Computed values

With r2SCAN-L, we obtain for CdHg6SeTeS5 (Cm) (remark: doubtful: it includes the strain energy of another functional's geometry) an energy of mixing from CdHg6SeTe6 and CdHg6SeS6 in the Imm2 structure of 5.400 meV/atom.